Crystal; Symmetry; Case; Theory; Solution enthalpy ΔH_sol of Ta at the solid solubility limit [eV]; Lattice volume change per dissolved tantalum atom [Å³]
Zr2AlC MAX phase; P63/mmc, No. 194; Ta in dilute solid solution; DFT (r2SCAN); 0.01; -6.2